Simulation summary

1. Sc₉Ti₂Ta₂C₁₁ [P1, #1]: r2SCAN meta-GGA volume 13.2 Å³/atom
2. Ni₃₁MnO₃₂ [Pmmm, #47]: r2SCAN+U total magnetic moment per atom 0.05 μB per atom
3. CuCo7As16O48 [C2/m]: r2SCAN+U density 5.68 g/cm³, energy above the lowest-energy combination of other phases 1 meV per atom
4. La₂BC [C2/m, #12], (101̄) surface: r2SCAN meta-GGA E_vac − EF 2.54 eV
5. KNbTe₂ [Cm, #8], (010) surface: r2SCAN+rVV10 E_surf 0.38 J/m^2
6. CoNiGeAs [Pmn2₁, #31]: r2SCAN meta-GGA volume 13.3 Å³/atom
7. Pd₂Bi [P6₃/mmc, #194]: r2SCAN+rVV10 calculated bandgap 0.00 eV; vs measured: band gap = 0 eV (B8_1, a metal, no gap)
8. Ag₃SiO₄ [C2/c, #15]: r2SCAN meta-GGA (remark: the magnetic order is undecided) largest local moment 0.12 μB, Js 0.07 T, modulus of the electron spin polarization P(EF) 18 %, energy gain of the FM state over the most stable alternative spin configuration 2 meV per magnetic atom